Calculated properties

When Li on Zn's site next to a vacancy of Se in zinc-blende ZnSe in F-43m (charge -1, atom: Se with 3 Zn at 2.41 Å and 1 Li at 2.47 Å, 2.5 Å from the defect) is calculated with r2SCAN (remark: the vacancy's electrons may be shared out unevenly), the ground-state Bader charge of Se is -0.92 e and the shift in the QTAIM atomic charge of Se from its value in the defect-free crystal is -0.12 e.